## NaPu(PO4)2 in C2/m, #12
r2SCAN shifted to the HSE06 gap results
refractive index at long wavelengths: 1.93
electronic permittivity: 3.73
refractive index at 589 nm: 2.22
birefringence at long wavelengths: 0.081
birefringence at 589 nm: 0.366
onset of direct absorption at 1 per μm: 2.04 eV

## Y2IrGa in P21/m
DFT-r2SCAN results
interband ε2 (0.5 eV): 71
interband ε2 (0.75 eV): 46
interband ε2 (1 eV): 39
interband ε2 (1.25 eV): 26
interband ε2 (1.5 eV): 17
interband ε2 (2 eV): 15

## KLiFeBr4 in I-4
r2SCAN+U+rVV10 results
field gradient Vzz (K): 1.00 ×10²¹ V/m²
field gradient's asymmetry (K): 0.00
quadrupole coupling size (K): 1.46 MHz
highest NQR line (K): 0.728 MHz
field gradient Vzz (Li): 0.049 ×10²¹ V/m²
field gradient's asymmetry (Li): 0.00

## Na6UMo4O18 in P-1
DFT-r2SCAN results
electrons per atom (filled shells, O 2p): 4.8
band centre from the valence band top (filled shells, O 2p): -1.68 eV